DFT results

According to r2SCAN, BaPbS2O8 (space group Pmc2_1, #26) has a formation energy relative to the convex hull of 5 meV atom⁻¹, an E_coh of 4.81 eV atom⁻¹, a theoretical density of 5.37 g/cm^3 and a ΔH_f (incl. SOC) of -1.982 eV atom⁻¹. According to r2SCAN, Sr2Ru12P7 (space group P-6) has a σ_abs/V for a small spherical nanoparticle in water at λ = 400–700 nm of 13 μm²/μm³ and a σ_abs/V for a small spherical nanoparticle in water at λ = 700–1350 nm of 4.2 μm²/μm³.